Simulation summary

| compound | system | functional | remark | lower limit of log10 of the uptake-rate ratio W(110)/SiO₂ at 150 °C | lower limit of log10 of the uptake-rate ratio W(110)/SiO₂ at 250 °C | lower limit of log10 of the uptake-rate ratio W(110)/SiO₂ at 350 °C | maximum log10 ratio of uptake rates, W(110) over SiO₂, at 150 °C (upper bound) | maximum log10 ratio of uptake rates, W(110) over SiO₂, at 250 °C (upper bound) | maximum log10 ratio of uptake rates, W(110) over SiO₂, at 350 °C (upper bound) |
|---|---|---|---|---|---|---|---|---|---|
| clean W(110) vs. amorphous SiO₂ with 4.1 OH/nm² | initial uptake of HfCl4 after the inhibitor dichlorodimethylsilane (100 Pa; a full layer wherever it stays), precursor supplied at 10 Pa | transition-state theory on rev-vdW-DF2//r2SCAN+rVV10 (no better than guessing on published processes) | this method missed its lab check on sticking probabilities; first steps on ideal surfaces, not a film's selectivity; one patch of a glass that a learned potential made; the limits are for a further step that takes 1 s or no time; the slab has a lower form; this approach missed its lab check on selectivity; uptake on W(110) is rough | -10.7 | -11.7 | -12.0 | 0.0 | 0.3 | 0.4 |